Within HSE, WPtAg in No. 129 (biaxial ε∥ = -2.4%, (001) plane) is found to have a minimum optical phonon frequency ω_min at the Γ point (imaginary modes negative) of 42.75 cm⁻¹.
MnAlF₅ in No. 71 (+2.4% (100) biaxial strain, out-of-plane dimension fixed) was studied in r²SCAN, where its minimum optical phonon frequency ω_min at the Γ point (imaginary modes negative) equals 85.24 cm⁻¹.
SrZnO₂ in No. 166 (biaxial ε∥ = +2%, (10-10) plane) was studied in GGA-PBEsol, where its minimum optical phonon frequency ω_min at the Γ point (imaginary modes negative) equals 114.6 cm⁻¹, its ⟨ε∞⟩ equals 3.438 and its zero-frequency electronic refractive index (directional average) equals 1.854.
Sb₂O₅ in No. 43 (biaxial ε∥ = +1%, (001) plane) was studied in r²SCAN, where its minimum optical phonon frequency ω_min at the Γ point (imaginary modes negative) equals 86.40 cm⁻¹, its ⟨ε∞⟩ equals 3.961 and its zero-frequency electronic refractive index (directional average) equals 1.990. When unstrained Sb2O5 (phase not stated) is measured, the refractive index is 2 (mean index).
Within GAM, Li2TlBiBr6 in R-3 is found to have a minimum optical phonon frequency ω_min at the Γ point (imaginary modes negative) of 26.10 cm⁻¹.
ordered In₀.₅Ga₀.₅SeI in No. 8 (biaxial ε∥ = +0.75%, (010) plane) was studied in rVV10, where its minimum optical phonon frequency ω_min at the Γ point (imaginary modes negative) equals 28.50 cm⁻¹.
Within r²SCAN, AgPS in No. 62 (biaxial ε∥ = +2.4%, (001) plane) is found to have a minimum optical phonon frequency ω_min at the Γ point (imaginary modes negative) of 20.46 cm⁻¹.
Mo₃Ge₂Si₄ in No. 21 was studied in SevenNet-l3i5 (machine-learned potential), where its minimum optical phonon frequency ω_min at the Γ point (imaginary modes negative) equals 91.01 cm⁻¹.
HfPtAu₂ in No. 123 was studied in r²SCAN, where its minimum optical phonon frequency ω_min at the Γ point (imaginary modes negative) equals 28.00 cm⁻¹.
RuSn2 in I4/mcm (+0.8% biaxial strain in the (100) plane) was studied in r²SCAN, where its minimum optical phonon frequency ω_min at the Γ point (imaginary modes negative) equals 78.09 cm⁻¹.
In₆NP₄As in No. 156 (at p = 0.5 GPa) was studied in optPBE-vdW, where its minimum optical phonon frequency ω_min at the Γ point (imaginary modes negative) equals 32.08 cm⁻¹.
BeZn₃O₄ in No. 121 (at p = 5 GPa) was studied in HSE, where its minimum optical phonon frequency ω_min at the Γ point (imaginary modes negative) equals 150.5 cm⁻¹.
ordered SnS₀.₂₅Se₀.₂₅Te₀.₅ in No. 160 was studied in r²SCAN, where its minimum optical phonon frequency ω_min at the Γ point (imaginary modes negative) equals 30.34 cm⁻¹.
SrPtO3 in Cmcm was studied in r²SCAN, where its minimum optical phonon frequency ω_min at the Γ point (imaginary modes negative) equals 107.0 cm⁻¹, its direction-averaged lattice contribution to the thermal conductivity at 300 K equals 28.41 W/m-K and its mean phonon thermal conductivity κph at 300 K, excluding phonon-isotope scattering equals 28.84 W/m-K.
Sr₂Au₄ZnAgAl₄ in No. 12 (at p = 0.5 GPa) was studied in r²SCAN, where its minimum optical phonon frequency ω_min at the Γ point (imaginary modes negative) equals 46.51 cm⁻¹.
Within GGA-PBEsol, KNa₂SbSe₃S in No. 8 is found to have a minimum optical phonon frequency ω_min at the Γ point (imaginary modes negative) of 54.12 cm⁻¹.
stannite Cu2HgGeS4 in I-42m was studied in LDA, where its minimum optical phonon frequency ω_min at the Γ point (imaginary modes negative) equals 48.19 cm⁻¹.
SnSi4C5 in R3m was studied in PET-OMat-S+D3(BJ) (machine-learned potential), where its minimum optical phonon frequency ω_min at the Γ point (imaginary modes negative) equals 105.7 cm⁻¹, its direction-averaged lattice contribution to the thermal conductivity at 300 K equals 132.4 W/m-K, its κL (⊥ c, 300 K) equals 173.8 W/m-K, its lattice thermal conductivity in the c direction at 300 K equals 49.57 W/m-K and its mean phonon thermal conductivity κph at 300 K, excluding phonon-isotope scattering equals 164.5 W/m-K.
Within r²SCAN, antiperovskite Sr3SnO in Pm-3m is found to have a minimum optical phonon frequency ω_min at the Γ point (imaginary modes negative) of 85.20 cm⁻¹.
Within GGA-PBEsol, KAuO2 in Cmcm (-1.5% biaxial strain in the (001) plane) is found to have a minimum optical phonon frequency ω_min at the Γ point (imaginary modes negative) of 82.09 cm⁻¹, a ⟨ε∞⟩ of 3.643 and a zero-frequency electronic refractive index (directional average) of 1.909.
Within r²SCAN, MoIn₄ in No. 229 is found to have a minimum optical phonon frequency ω_min at the Γ point (imaginary modes negative) of 38.94 cm⁻¹.
Within r²SCAN, V₂Al₃ in No. 12 (uniaxial [001] strain of +2%, laterally clamped) is found to have a minimum optical phonon frequency ω_min at the Γ point (imaginary modes negative) of 193.7 cm⁻¹.
Within GGA-PBEsol, L12 TaCo₃ in No. 221 (biaxial ε∥ = -0.75%, (001) plane) is found to have a minimum optical phonon frequency ω_min at the Γ point (imaginary modes negative) of 171.8 cm⁻¹.
In4Sb3Bi in P-43m was studied in PBEsol+D3, where its minimum optical phonon frequency ω_min at the Γ point (imaginary modes negative) equals 28.53 cm⁻¹.
Within optPBE-vdW, CdHg₅S₂Se₄ in No. 1 is found to have a minimum optical phonon frequency ω_min at the Γ point (imaginary modes negative) of 16.23 cm⁻¹.
LiNbO3-type ZnSnO₃ (uniaxially strained by +2.25% along [0001]) was studied in r²SCAN, where its minimum optical phonon frequency ω_min at the Γ point (imaginary modes negative) equals 103.8 cm⁻¹, its ⟨ε∞⟩ equals 4.351 and its zero-frequency electronic refractive index (directional average) equals 2.086.
HfTeCl2 in R3m was studied in HSE, where its minimum optical phonon frequency ω_min at the Γ point (imaginary modes negative) equals 90.78 cm⁻¹.
Cu3Au-type Pt₃In (uniaxially strained by +2.4% along [001]) was studied in GGA-PBEsol, where its minimum optical phonon frequency ω_min at the Γ point (imaginary modes negative) equals 97.41 cm⁻¹.
YRu2AsSi in I4mm was studied in GGA-PBEsol, where its minimum optical phonon frequency ω_min at the Γ point (imaginary modes negative) equals 131.8 cm⁻¹, its ρph(300 K) in the ab plane equals 18.96 μΩ cm, its ρph(300 K) along c equals 8.233 μΩ cm, its electron-phonon interaction constant lambda equals 0.241 and its electron MFP at 300 K equals 11.22 nm.
ordered Zn₀.₂Cd₀.₈S₀.₂Se₀.₂Te₀.₆ in No. 8 was studied in r²SCAN, where its minimum optical phonon frequency ω_min at the Γ point (imaginary modes negative) equals 33.55 cm⁻¹.
Within GGA-PBEsol, BaAl2SiSe6 in P1 is found to have a minimum optical phonon frequency ω_min at the Γ point (imaginary modes negative) of 48.57 cm⁻¹.
Within r²SCAN, B₂NP in No. 115 is found to have a minimum optical phonon frequency ω_min at the Γ point (imaginary modes negative) of 269.8 cm⁻¹.